formula  space group  system  functional  remark  result
isolated Ga⁰–Br⁰ atom pair  -  lowest electronic state found, head-on collision, vs. center-of-mass energy  scalar-relativistic LDA  not checked against measurements  minimum approach distance at an energy of 1000 eV 0.594 angstrom; minimum approach distance at an energy of 3000 eV 0.4135 angstrom
Si (silicon)  -  Cr–B complex (Cr_i–B_Si), charge +1, spin 2, about Cs symmetry, nucleus: Cr with 1 B at 2.23 Å and 9 Si at 2.47 to 2.82 Å, part of the defect and with the most spin  PBEsol on HSE06 geometries  -  Voronoi spin population of the atom 2.848 electrons
the reaction Ti(CH3CH(CH3)OH)(CH3CH(CH3)O)(NH)* → Ti(CH3CH(CH3)O)(NH)* + CH3CH(CH3)OH* on N/Ti-terminated TiN(100)  -  -  harmonic transition-state theory on RPBE//rev-vdW-DF2  a lower minimum than the products' lies just after the saddle  log₁₀(k_−1/s⁻¹), reverse step, per site with θ = 1 for each reacting adsorbate, T = 300 °C 10.7
Al(hfac)(CH3) adsorbed on Ru(0001)  -  hfac: hexafluoroacetylacetonate  rev-vdW-DF2  -  r_max(C–C), adsorbate-internal bonds 1.52 angstrom; longest C-F bond length in the adsorbate 1.38 angstrom
low-density amorphous InGaZnO4 (5.24 g/cm³)  -  O atom (bonded to 4 In; 3.27 Å from the defect) at an O vacancy holding two H (charge +2; as one H on metal and a hydroxyl; the missing O was bonded to 2 In and 2 Zn; nearest metals In at 2.0 Å, In at 2.2 Å, Zn at 2.2 Å, Zn at 2.3 Å and Ga at 3.4 Å)  r2SCAN  such values missed their lab check; a learned potential made the glass; the sign means little, as η is near 1  C_Q(¹⁷O) 2.27 MHz; electric field gradient asymmetry parameter 0.97
7 at.% F-doped silica glass (SiOF) modeled as Si36F8O68  -  reaction Si-O + HCl → Si-Cl + H-O of one molecule with one Si-O bond, for cleavage of one 1.63 Å bond selected for a low transition-state energy, where the attacked Si has 4 O neighbors and the departing O has 2 Si neighbors, with an Si–O–Si angle of 132°  r2SCAN on r2SCAN+rVV10 geometries  the same calculation in r2SCAN+rVV10 missed its lab check on reaction energies; the glass is a bond-switching model  reaction energy relative to the gas-phase molecule and the pristine glass (negative = exothermic) 0.99 eV
gallium zinc oxide (amorphous, 1 Ga per 5 Zn)  -  O atom (bonded to 1 Ga and 2 Zn; 3.01 Å from the defect) at interstitial H (charge +1; as a hydroxyl; nearest metals Zn at 2.6 Å, Zn at 2.7 Å, Zn at 2.8 Å, Zn at 3.0 Å and Zn at 3.0 Å)  r2SCAN  such values missed their lab check; a learned potential made the glass; includes a lasting rearrangement of the glass  C_Q(¹⁷O) 5.03 MHz; electric field gradient asymmetry parameter 0.56
gallium zinc oxide (amorphous, 1 Ga per 2 Zn)  -  O atom (bonded to 1 Ga and 3 Zn; to 1 Ga and 2 Zn without the defect; 3.02 Å from the defect) at an O vacancy (charge 0; the missing O was bonded to 4 Zn; nearest metals Zn at 1.5 Å, Zn at 1.5 Å, Zn at 1.8 Å, Ga at 2.9 Å and Zn at 3.0 Å)  HSE06 on r2SCAN geometries  such values missed their lab check; a learned potential made the glass  C_Q(¹⁷O) 2.21 MHz
aqueous cleavage of the Si-O bond of Si(OSi(OH)3)2F-OSi(OH)3 (a cluster model of SiO2) by HF2⁻  -  3 extra explicit H2O, [etchant] = 1 M, associative pathway  ωB97M-V/SMD//B3LYP-D4  this method missed its lab check  electronic energy of the post-reaction complex with respect to the separated reactants -76.7 kJ mol⁻¹
gas-phase reaction Zn(OtBu)2 → Zn(OtBu) + OtBu  -  -  r2SCAN-D4//PBE0-D3(BJ)  not checked against measurements  reaction enthalpy for bond cleavage at 298 K 340.1 kJ mol⁻¹
amorphous SiO2 with 4.1 OH per nm²  -  reaction O-H* + Ru(EtCp)(dmpd) → O-Ru(EtCp)* + Hdmpd (Ru(EtCp)(dmpd) = (2,4-dimethylpentadienyl)(ethylcyclopentadienyl)ruthenium) at a full inhibitor layer of butylphosphonic acid (bound by BuPO3H2 + OH* → PC4H10O3* + H2O; 3.4 per nm²), less one molecule per cell,, 1.45 nm² cell  r2SCAN+rVV10  an unconfirmed saddle; one patch of a glass that a learned potential made; the slab has a lower form  length of the reacting H–C bond in the transition-state structure 1.09 angstrom; length of the reacting Ru–O bond in the transition-state structure 2.92 angstrom; length of the reacting O–H bond in the transition-state structure 2.56 angstrom; reacting Ru-C distance at the transition state, shortest of 5 2.15 angstrom; rTS(Ru–C), longest of 5 reacting contacts 2.90 angstrom
amorphous indium gallium zinc oxide with an atomic ratio of In:Ga:Zn = 10:1:1  -  In atom (bonded to 6 O; 3.24 Å from the defect) at interstitial H (charge -1; as a hydroxyl; nearest metals In at 2.6 Å, Ga at 2.7 Å, In at 2.7 Å, In at 2.7 Å and In at 2.8 Å)  LAK on r2SCAN geometries  such values missed their lab check, which had only other elements; a learned potential made the glass; it may ionize in a larger cell; metals trap two of the electrons, and in HSE06 such forms are almost never as stable as charge +1  ¹¹⁵In quadrupole coupling C_Q (eQV_zz/h) 231 MHz
insertion RhCl(PF3)2(g) + SiH2(g) → Rh(SiH2Cl)(PF3)2(g)  -  -  ωB97X-D3(BJ)  -  Hirshfeld charge of the rhodium atom in the product 0.05 e; Hirshfeld charge of the silicon atom in the product 0.19 e
4H-silicon carbide  -  As atom occupying a Si lattice site (As_Si), 4H polytype, quasicubic silicon site, +1 charge state  HSE06 (partly with r2SCAN force constants) + T-matrix  not checked against measurements; the defect's scattering is probably a little low; a weak resonance can come from the cell's size  frequency of resonant phonon scattering 6.5 THz
HfCo3B2  P6/mmm  r2SCAN structure  r2SCAN  the lattice has imaginary phonons at 295 K in one or more functionals  specific Sharvin conductance, (0001) plane 0.937 ×10¹⁵ S/m²; specific Sharvin conductance, (10-10) plane 0.379 ×10¹⁵ S/m²; specific Sharvin conductance, (11-20) plane 0.378 ×10¹⁵ S/m²; specific Sharvin conductance, (10-11) plane 0.826 ×10¹⁵ S/m²
C2* on O-precovered Mo(110), 14.3 O nm⁻²  -  periodic surface cell of 1.12 square nanometres  optB88-vdW//rev-vdW-DF2  the same calculation in rev-vdW-DF2 missed its lab check on clean surfaces; the surface itself rearranges; the layer rearranges into a higher form than its reference, and a lower one may exist; an adsorbed atom has sunk below the surface; the search may have missed a lower arrangement of the layer  formation energy ΔEf with respect to gaseous CH4 and H2 4.60 eV; change in adsorption energy relative to the clean surface (positive = weaker binding) 2.96 eV
BH3 adsorbed on Ir(111)  -  -  r2SCAN+rVV10//rev-vdW-DF2  the same calculation in rev-vdW-DF2 missed its lab check on binding energies  harmonic free energy of adsorption at 10 Pa and 200 °C -2.08 eV; harmonic free energy of adsorption at 10 Pa and 300 °C -1.83 eV; harmonic free energy of adsorption at 10 Pa and 400 °C -1.58 eV
β-Si3N4(0001) surface with 6.0 NH2 and 6.0 NH groups per nm²  -  C atom (bonded to 3 H and In; one of 3 alike) of intact adsorbed InMe3, coverage = 0.67/nm2  r2SCAN+rVV10  -  bonded C–H distance 1.09 angstrom; bonded C–In distance 2.19 angstrom; vertical offset Δz from the highest non-H atom of the pre-adsorption surface 2.5 angstrom
fcc Ir(111)/N-terminated NaCl-type TiN(111) (11 atomic layers)/fcc Ir(111) stack  -  stack listed bottom to top, 16:13:16 surface unit cells, maximum strain 0.5%, twist between close-packed rows of successive crystals 14° then 14°, leads aligned  r2SCAN  an idealized interface; a lower structure may exist  interface spacing between the bottom Ir and TiN 1.87 angstrom; minimum Ir-N distance at the interface between the lower Ir and the TiN 1.99 angstrom; minimum Ir-Ti distance at the interface between the lower Ir and the TiN 2.94 angstrom
C36 TiCr2  P63/mmc  r2SCAN structure  r2SCAN  -  specific Sharvin conductance, (0001) plane 0.416 ×10¹⁵ S/m²; specific Sharvin conductance, (10-10) plane 0.461 ×10¹⁵ S/m²; specific Sharvin conductance, (11-20) plane 0.464 ×10¹⁵ S/m²; specific Sharvin conductance, (10-11) plane 0.466 ×10¹⁵ S/m²
bare W(110)  -  inhibitor layer of pyridine (bound by pyridine → C5H4N* + ½ H2), 1.48 nm² cell  RPBE//r2SCAN+rVV10  r2SCAN+rVV10 missed its lab check on layers' densities and losses  saturation density of molecules, until sites are exhausted or further molecules bind over 2.0 eV more weakly than the first 4.7 molecules per nm²
MgNiGe  Pnma  -  PBEsol  not checked against measurements  λep 0.324; transport e-ph coupling strength in the a direction, λtr,a 0.325; λtr (∥ b) 0.337; λtr along the c axis 0.288; logarithmic mean phonon energy, ω_log 14.1 meV
bare, unpassivated (-111) surface of the monoclinic polymorph of HfO2  -  surface Hf atom (bonded to 6 O, and to F of the adsorbate; 0.9 Å below the adsorbate-free surface's top heavy atom; one of 2 alike) beside intact adsorbed octafluorocyclobutane, coverage = 0.76/nm2  PBEsol ΔSCF on r2SCAN+rVV10 geometries  its lab check passed, but had no case like this; less sure for a transition metal in a compound  hafnium 4f7/2 core-electron binding energy shift (ΔCEBE) from the same level in the substrate -0.03 eV
bare Cu(111) versus methylated amorphous SiO2 (a model of SiOCH), with 2.8 Si-CH3 and 1.4 OH per nm²  -  initial uptake of bis(cyclopentadienyl)ruthenium after the inhibitor (dimethylamino)trimethylsilane (100 Pa; a layer with a one-molecule gap in each cell wherever it stays, which leaves SiOCH with none), precursor at 10 Pa  transition-state theory on r2SCAN+rVV10 (no better than guessing on published processes)  this method missed its lab check on sticking probabilities; first steps on ideal surfaces, not a film's selectivity; one patch of a glass that a learned potential made; the slab may have a lower form; this approach missed its lab check on selectivity; uptake on Cu(111) may be too high; uptake on SiOCH may be too low  log10 uptake rate on Cu(111) minus log10 uptake rate on SiOCH at 150 °C 18.2; log10 uptake rate on Cu(111) minus log10 uptake rate on SiOCH at 250 °C 14.0; log10 uptake rate on Cu(111) minus log10 uptake rate on SiOCH at 350 °C 11.1